Task: estimate the DFT (r2SCAN) result for the Ga<sub>24</sub>In<sub>7</sub>MnN<sub>32</sub> (110) surface [No. 215].
Answer: specific surface energy 1.74 J/m2

Q: What does r2SCAN+rVV10 give for the ordered CdGeAs<sub>1.5</sub>P<sub>0.5</sub> (100) surface [No. 5]?
A: The specific surface energy is 0.82 J/m2.